Calculated properties

CsGeO6I (P312, #149) was studied in mBEEF, where its energy of formation equals -1.31 eV per atom.